First-principles data

Crystal  System  Method  Remark  Result
(001)-oriented silicon with a chemisorbed hydrogen adlayer (2×1 reconstruction)  reaction CH3(g) + H* → CH4(g) (abstraction by a radical) at a surface Si atom, simulation cell of area 2.36 nm²  HSE06-D3(BJ)//r2SCAN+rVV10 with a CCSD(T) cluster correction  not checked against measurements  adsorption energy E_ads of the reactant (negative = exothermic) -0.14 eV; E_rxn (non-interacting reactants to non-interacting products) -1.20 eV; ΔE_rxn from separated reactants to products still adsorbed on the surface -1.35 eV; gaseous product desorption energy 0.15 eV
clean Ge(111)-2x2, adatom model  reaction SiCl4(g) → SiCl3* + Cl* (dissociative adsorption; SiCl3 goes to the Ge rest atom and Cl to the Ge adatom) at an adatom and the nearest rest atom (bare Ge and bare Ge), surface supercell of 1.66 nm²  HSE06-D3(BJ)//r2SCAN+rVV10  not checked against measurements  E_ads before reaction (negative = bound) -0.67 eV; energy change on going from the separated reactants to the product -1.61 eV